DFT results

formula  symmetry  system  functional  formation energy [eV/atom]
Li2MoO3(OH)2  Cc, no. 9  -  r2SCAN+rVV10  -1.85
TlY2Te6  I4/mmm, no. 139  -  vdW-DF-cx  -0.88
MoRuP  Pnma, no. 62  -  r2SCAN  -0.56
Li2ScRhSi2  P-1, no. 2  -  r2SCAN  -0.60
LiCuGa  P63/mmc, no. 194  -  PBEsol  -0.24
Cs3BaF5  Amm2  -  r2SCAN  -3.21
CaSmCuCoO6  Cm  -  r2SCAN  -2.03
YOsH3  Cmcm  -  PBEsol  -0.46
AuBiAs6P8  Pnma, no. 62  -  r2SCAN  0.00
Ca2MgNi3N3  P42/mmc, no. 131  -  r2SCAN  -0.65
HfTiN2  P63/mmc  -  r2SCAN  -1.88
Li2IrPt  Pmm2, no. 25  -  r2SCAN+rVV10  -0.38
ordered W0.5Mo0.5Se2  Pmma, no. 51  -  r2SCAN+D4  -0.69
Li4Al3Si3O12Cl  P-43n, no. 218  -  r2SCAN  -2.95
BaSbO3  R-3, no. 148  -  r2SCAN  -2.20
ordered In0.5Ga0.5F2  Cmcm, no. 63  -  r2SCAN  -2.53
ordered TlI1.5Br0.5  C2/m, no. 12  -  r2SCAN+rVV10  -0.54
BaHAsO3  P21/m, no. 11  -  r2SCAN  -1.96
CaSnH  P4/nmm, no. 129  -  PBEsol  -0.58
PdGeS3  C2/m  -  rev-vdW-DF2  -0.38
TaMoS4  Pmm2, no. 25  -  r2SCAN  -1.06
TiIr2Zn  Fm-3m, no. 225  -  r2SCAN  -0.80
NaNbBr3Cl5  P1, no. 1  -  r2SCAN+rVV10  -1.28
NiCuSn2  P63/mmc  no spin  r2SCAN  -0.09